Computed values

Ge2STe in Pm, monoclinic / PBEsol / shortest distance from S to its first shell of neighbours: 2.430 Å / longest distance from S to its first shell of neighbours: 2.541 Å
Sn4Se5S3 in Cm / r2SCAN / shortest distance from S to its first shell of neighbours: 2.592 Å / longest distance from S to its first shell of neighbours: 2.605 Å
W2Mo2S7Se in Cm, monoclinic / PBE+D3(BJ) / shortest distance from S to its first shell of neighbours: 2.394 Å / longest distance from S to its first shell of neighbours: 2.412 Å
SnGeS2 in Cm, +0.75% biaxial strain in the (001) plane / LDA (remark: doubtful) / shortest distance from S to its first shell of neighbours: 2.552 Å
Zr2TiSSe5 in Cm / r²SCAN+D3(BJ) / shortest distance from S to its first shell of neighbours: 2.433 Å / longest distance from S to its first shell of neighbours: 2.545 Å
B2Nb2SO7 in Cm / PBEsol / shortest distance from S to its first shell of neighbours: 1.890 Å / longest distance from S to its first shell of neighbours: 1.890 Å
Ge4SSe3 in Pm, monoclinic / rev-vdW-DF2 / shortest distance from S to its first shell of neighbours: 2.436 Å / longest distance from S to its first shell of neighbours: 2.506 Å
TaMo3S7Te in Cm, monoclinic / r²SCAN+D3(BJ) / shortest distance from S to its first shell of neighbours: 2.394 Å / longest distance from S to its first shell of neighbours: 2.455 Å
Mn3SSe2 in C2/m / PBEsol / shortest distance from S to its first shell of neighbours: 2.494 Å / longest distance from S to its first shell of neighbours: 2.605 Å
W2SSe2Te in Cm, monoclinic / r²SCAN+D3(BJ) / shortest distance from S to its first shell of neighbours: 2.409 Å / longest distance from S to its first shell of neighbours: 2.422 Å
WMo3S5Se3 in Pm, monoclinic / PBE+D3(BJ) / shortest distance from S to its first shell of neighbours: 2.394 Å / longest distance from S to its first shell of neighbours: 2.413 Å
BiSb3S6, two-dimensional (2D) nanosheet, +1.6% biaxial strain in its plane / LDA (remark: doubtful) / shortest distance from S to its first shell of neighbours: 2.515 Å